DFT results

alpha-cristobalite SiO2 (101) surface carrying 4.9 × 10¹⁴ single silanols/cm², band of the Hf-O stretch of O bonded to Hf and Si (mixed with the Si-O stretch of O bonded to Hf and Si; one mode per cell) at the reacting site after the step Hf-O-H* + SiH3(NiPr2) → Hf-O-SiH3* + HNiPr2 (earlier: HfCl4 binds at O-H and loses Cl as HCl, then H2O replaces the grafted group's Cl with OH, releasing HCl (three times)), in-plane cell area of 1.6 nm² / rev-vdW-DF2 (remark: such values missed their lab check in r2SCAN+rVV10; the product may have lower forms; less sure, as it couples to atoms that were held) / harmonic wavenumber 381 cm-1